First-principles data

At the PBE+D3 level, MgZn3CdO5 [Cm, monoclinic] (remark: doubtful: it includes the strain energy of another functional's geometry) shows an energy of mixing from MgZn4O5 and MgCd4O5 in the Cm structure of 7.309 meV/atom.